First-principles data

1. a free-standing (101) film of 8 cation layers cut from polar orthorhombic (Pca21) HfO2, polar axis c, with 2 × (OH⁻ added on the positive face and H⁺ added on the negative face) per 36 Å² cell: HSE06 on r2SCAN+rVV10 geometries (remark: not checked against measurements; sensitive to the arrangement of H; the k-mesh can miss a band edge) electron affinity (from the bulk band edge, polarization's positive face) -0.07 eV, electron affinity (from the bulk band edge, polarization's negative face) -0.07 eV
2. free-standing (110) slab of tetragonal (P42/nmc) ZrO2 with 4 cation layers, indices based on a 3.6 × 3.6 × 5.2 Å unit cell, bare surfaces, symmetry preserved: r2SCAN+rVV10 (remark: not checked against measurements; keeps its phase only while its symmetry is held; the k-mesh can miss a band edge) electron affinity (from the bulk band edge, mean of both faces) 3.59 eV
3. Pca2_1 Hf0.5Zr0.5O2 (100) slab in vacuum (5 cation layers), polar axis along c, alternating Hf and Zr planes, clean surfaces: HSE06 on r2SCAN+rVV10 geometries (remark: not checked against measurements; the k-mesh can miss a band edge) electron affinity (from the bulk band edge, polarization's positive face) 2.95 eV, electron affinity (from the bulk band edge, polarization's negative face) 3.07 eV